Simulation summary

1. FeSe, sheet: GGA-PBEsol work function φ 4.4 eV
2. ordered Mo$_{0.75}$W$_{0.25}$O$_3$ in Im$\bar{3}$m: GGA-PBE highest zone-center phonon frequency of the computed cell 971.2 cm⁻¹
3. TiPdSi$_2$ in P2$_1$/m, (010) surface, 7.0 Å thick: GGA-PBEsol average DOS within approximately ±0.2 eV of the Fermi level 0.615 states/eV per atom
4. HgMnO$_3$ in Pm$\bar{3}$m, neutral antisite mercury on the manganese sublattice (HgMn), 40-site supercell: PBE+U (remark: doubtful) average DOS within approximately ±0.4 eV of the Fermi level 0.445 states/eV per atom, DOS spin polarization near E$_F$ 32.10 %
5. ordered Hf$_{0.5}$Zr$_{0.5}$C in P4/mmm, (110) surface, 7.0 Å thick: GGA-PBEsol work function φ 3.9 eV
6. AsI$_3$ in P$\bar{3}$1m, ultrathin sheet, 1 ML: PBE+D3(BJ) cleavage energy 0.2 J/m²
7. Sc3InN4 in I4/mmm, neutral In vacancy, 32-atom cell: r²SCAN average outward displacement of the defect's nearest neighbors 0.077 Å, displacement d$_{max}$ of the most displaced host atom 0.084 Å
8. Mg$_4$H$_2$O$_5$ in P$\bar{3}$m1, ultrathin sheet, 1 ML: PBE+D3(BJ) enthalpy of formation -2.3 eV/atom
9. Ga$_2$Al$_2$GeO$_8$ in Cm, neutral missing aluminum atom (VAl) (6-fold site), 26-site supercell: RPBE calculated max. energy gap near E$_F$ 2.550 eV, calculated highest occupied to lowest unoccupied eigenvalue gap 0.082 eV
10. Si3C2Ge in Imm2, (100) surface, 7.8 Å film: GGA-PBE conduction band minimum below the vacuum level 5.1 eV
11. Sn in Fm-3m, (111) surface, 11.2 Å film: r²SCAN average DOS within approximately ±0.2 eV of the Fermi level 0.523 states/eV per atom
12. SnSi$_2$Ge$_3$ in P3m1: GGA-PBEsol lattice parameter along the a axis 4.065 Å, unit cell dimension c 9.960 Å
13. FeCoNi in P3m1, (11$\bar{2}$0) surface, 6.3 Å thick: r²SCAN+rVV10 work function φ 4.3 eV
14. TaWN$_2$ in P3m1: rSCAN average DOS within approximately ±0.4 eV of the Fermi level 0.606 states/eV per atom
15. ordered Sc$_{0.5}$In$_{0.5}$N in C2/m, (010) surface, 8.1 Å thick: GGA-PBEsol γ$_{surf}$ 2.3 J/m²
16. In2AsSb in P3m1, (11-20) surface, 6.7 Å film: GGA-PBEsol ionization energy 5.0 eV
17. Mg$_2$Sn$_3$O$_8$ in P6$_3$mc, neutral missing oxygen atom (VO) (next to 3 Sn), 26-site supercell: PBE+D3 calculated max. energy gap near E$_F$ 1.210 eV, calculated highest occupied to lowest unoccupied eigenvalue gap 1.210 eV
18. rhombohedral Bi, (0001) surface, 11.5 Å thick: GGA-PBE (remark: doubtful) average DOS within approximately ±0.2 eV of the Fermi level 0.094 states/eV per atom
19. LaBC in I4mm: r²SCAN average DOS within approximately ±0.2 eV of the Fermi level 0.414 states/eV per atom, avg. Fermi velocity v$_F$ 2.339 10⁵ m/s
20. TiMoTe$_4$ in P$\bar{6}$m2: GGA-PBEsol average DOS within approximately ±0.4 eV of the Fermi level 0.424 states/eV per atom
21. BiIn$_2$SbTe$_6$, ultrathin sheet: r²SCAN (remark: doubtful) ionization energy 5.3 eV
22. Ge3Si11 in R3m: HSE calculated max. energy gap near E$_F$ 0.953 eV, calculated highest occupied to lowest unoccupied eigenvalue gap 0.953 eV
23. ZrC in P63/mmc, B substituting for C, 1 in 16: LDA average DOS within approximately ±0.4 eV of the Fermi level 0.162 states/eV per atom
24. TaNbW$_2$S$_8$ in P1, tungsten-site scandium (ScW) (site 2 of 2), substitution level 1/4: PBE+D3(BJ) lattice parameter along the a axis 3.278 Å, b-axis length 5.677 Å, unit cell dimension c 12.42 Å, average distance from the dopant site to its 6 nearest neighbors 2.517 Å, lattice volume change on a per-atom basis 2.723 %
25. Re2Ru3Pd3 in P-1, Fe substituting for Ru (next to 5 Pd, 3 Re and 4 Ru), 1 in 12: r²SCAN (remark: doubtful: it includes the strain energy of another functional's geometry) substitutional energy 0.0 eV
26. Ca3GaAl2Sb in Imm2, (100) surface, 4.3 Å film: SevenNet-l3i5 (machine-learned potential) γ$_{surf}$ 0.6 J/m²
27. SnGeO4 in P2/c, (001) surface, 10.1 Å film: PBE+D3(BJ) calculated VBM–CBM gap 0.7 eV
28. ordered Ge$_{0.5}$Si$_{0.5}$O$_2$ in P2$_1$, (001) surface, 21.1 Å thick: GGA-PBEsol calculated VBM–CBM gap 2.8 eV
29. TiO2 in P3121, F substituting for O, 1 in 18: SevenNet-l3i5 (machine-learned potential) substitutional energy -0.6 eV
30. CuSe2 in Pnnm, (100) surface, 12.4 Å film: GGA-PBEsol γ$_{surf}$ 0.5 J/m²
31. VNbN$_2$ in P$\bar{6}$m2, (11$\bar{2}$0) surface, 8.5 Å thick: GGA-PBEsol γ$_{surf}$ 3.1 J/m²
32. CrBr$_3$ in R$\bar{3}$, ultrathin sheet, 2-layer slab: LDA largest atomic spin magnetic moment 3.229 μ_B